Calculations on the (10-10) surface of BiNd2O2 (No. 164) with r2SCAN+rVV10 yield a surface energy σ of 1.10 J m-2. With GGA-PBEsol, we obtain for the (110) surface of O13Pb2SnTa4 (No. 8) a surface energy σ of 0.96 J m-2. Calculations on the (100) surface of LaMg12 (No. 139) with r²SCAN yield a surface energy σ of 0.84 J m-2. Calculations on the (10-11) surface of F7PSi (No. 160) with r2SCAN+rVV10 yield a surface energy σ of 0.10 J m-2. Calculations on the (310) surface of O7Si2Zn3 (No. 20) with r²SCAN yield a surface energy σ of 0.78 J m-2. Calculations on the (111) surface of TaCoZn2 (Fm-3m) with r²SCAN (remark: perhaps lowered by a distortion) yield a surface energy σ of 1.22 J m-2. Calculations on the (10-11) surface of As3Cd3CsGeHg3Se12 (No. 146) with r2SCAN+rVV10 (remark: may be polar) yield a surface energy σ of 0.54 J m-2. Calculations on the (010) surface of Cu2In3Sn (No. 42) with GGA-PBEsol yield a surface energy σ of 0.68 J m-2. Calculations on the (010) surface of CaO5Ti2 (No. 63) with r²SCAN yield a surface energy σ of 0.92 J m-2. Calculations on the (102) surface of AlAs4GaGeMg (No. 82) with r²SCAN yield a surface energy σ of 0.73 J m-2. Calculations on the (10-11) surface of Cs8Ga27Sb19 (No. 146) with r2SCAN+rVV10 (remark: may be polar) yield a surface energy σ of 0.60 J m-2. With r2SCAN+rVV10, we obtain for the (01-12) surface of CaGe2As2 (R-3m) a surface energy σ of 0.55 J m-2. Calculations on the (01-12) surface of Co4S3Sb6Sn3 (No. 148) (spin polarization neglected) with r²SCAN (remark: may be polar) yield a surface energy σ of 0.93 J m-2. With r2SCAN+rVV10, we obtain for the (40-41) surface of S (No. 148) a surface energy σ of 0.20 J m-2. Calculations on the (02-21) surface of CoGa (No. 148) with r²SCAN yield a surface energy σ of 2.01 J m-2. Calculations on the (01-1) surface of As7B55BeSi7 (No. 1) with r2SCAN+rVV10 (remark: may be polar) yield a surface energy σ of 2.80 J m-2. With r²SCAN, we obtain for the (100) surface of GdBiFe2O6 (Pmc21) (remark: may be polar) a surface energy σ of 1.09 J m-2. Calculations on the (10-10) surface of Ta9Os8AuSn3Sb6 (P31m) with r²SCAN yield a surface energy σ of 2.22 J m-2. Calculations on the (103) surface of CoReTb (No. 74) with r²SCAN yield a surface energy σ of 2.03 J m-2. With r²SCAN, we obtain for the (2-1-14) surface of AlO6ScTe (No. 163) a surface energy σ of 1.46 J m-2. Calculations on the (010) surface of GaNO2Zn2 (No. 36) with r²SCAN yield a surface energy σ of 1.29 J m-2. With r²SCAN, we obtain for the (010) surface of CuP3Si2 (No. 9) a surface energy σ of 0.92 J m-2. Calculations on the (100) surface of CaLu2O4 (Fd-3m) with r²SCAN (remark: may be polar) yield a surface energy σ of 1.69 J m-2. Calculations on the (110) surface of AlCs4GaSb4 (No. 62) with r²SCAN yield a surface energy σ of 0.25 J m-2.